formula, system, functional, remark, result
"bare θ-TaN(0001), ending in Ta", "S atom (bonded to 3 Ta of the surface) of reacted EtSH (split into C2H5 (on Ta), S (on Ta) and H (on Ta)), coverage 1.12 per nm²", PBEsol ΔSCF on r2SCAN+rVV10 geometries, "its lab check passed, but had no case like this; the surface is metastable, as it has a lower form; other products may be lower", "S 2p3/2 core-level binding energy (CLBE, Fermi-level reference, aligned to one measured peak) 161.68 eV"
clean (1-102)-oriented α-Al2O3 surface, "S atom (in SH; bonded to H, and to Al of the surface; accepting an H bond from O) of reacted H2S (split into SH (on Al) and H (on O)), coverage 0.82 per nm²", PBEsol ΔSCF on r2SCAN+rVV10 geometries, "its lab check passed, but had no case like this; other products may be lower", "S 2p3/2 binding energy (referenced to the vacuum level of the adsorbate-free surface, calibrated to one measured line) 167.12 eV"